{"formula": "MnGaCl5", "sg": "C2/c", "xc": "r²SCAN with spin–orbit coupling", "orbital moments (spins along b, Mn) [μB]": 0.005, "orbital moments (spins along [1 0 0.46], Mn) [μB]": 0.005}
{"formula": "CoPt3", "sg": "P4/mmm", "xc": "r²SCAN with spin–orbit coupling", "orbital moments (spins along c, Co) [μB]": 0.085, "orbital moments (spins along a, Co) [μB]": 0.045}
{"formula": "Cr6Ni16Si7", "sg": "Fm-3m, no. 225", "xc": "r²SCAN with spin–orbit coupling", "orbital moments (spins along c, Cr) [μB]": -0.004, "orbital moments (spins along a, Cr) [μB]": -0.006}
{"formula": "Mn2VF6", "sg": "P4_2/mnm, no. 136", "xc": "r²SCAN with spin–orbit coupling", "orbital moments (spins along c, Mn) [μB]": 0.002, "orbital moments (spins along a, Mn) [μB]": 0.002}
{"formula": "RbCrMo2O8", "sg": "P-3m1, no. 164", "xc": "r²SCAN with spin–orbit coupling", "orbital moments (spins along c, Cr) [μB]": -0.034}
{"formula": "WCr2B4", "sg": "Immm, no. 71", "xc": "r²SCAN with spin–orbit coupling", "orbital moments (spins along [1 0 −0.80], W) [μB]": -0.003, "orbital moments (spins along [1 0 −0.80], Cr) [μB]": 0.017}
{"formula": "Hf2MnRu", "sg": "Fm-3m, no. 225", "xc": "r²SCAN with spin–orbit coupling", "orbital moments (spins along c, Hf) [μB]": -0.024, "orbital moments (spins along a, Hf) [μB]": -0.023}
{"formula": "VMnCo2", "sg": "P4/mmm, no. 123", "xc": "r²SCAN with spin–orbit coupling", "orbital moments (spins along c, Mn) [μB]": 0.016, "orbital moments (spins along a, Mn) [μB]": 0.018}
{"formula": "CaFe4Al8", "sg": "I4/mmm, no. 139", "xc": "r²SCAN with spin–orbit coupling", "orbital moments (spins along c, Fe) [μB]": 0.059, "orbital moments (spins along a, Fe) [μB]": 0.050}
{"formula": "Sc2MnRh9", "sg": "P4/mmm, no. 123", "xc": "r²SCAN with spin–orbit coupling", "orbital moments (spins along c, Sc) [μB]": -0.002, "orbital moments (spins along c, Mn) [μB]": 0.015, "orbital moments (spins along b, Sc) [μB]": -0.001, "orbital moments (spins along b, Mn) [μB]": 0.015}
{"formula": "Ni2IrGe", "sg": "P4/mmm, no. 123", "xc": "r²SCAN with spin–orbit coupling", "orbital moments (spins along c, Ni) [μB]": 0.026, "orbital moments (spins along [110], Ni) [μB]": 0.009, "orbital moments (spins along [110], Ir) [μB]": 0.027}
{"formula": "Na2ZnMn2O6", "sg": "C2/m", "xc": "r²SCAN with spin–orbit coupling", "orbital moments (spins along [103], Mn) [μB]": -0.014, "orbital moments (spins along b, Mn) [μB]": -0.012}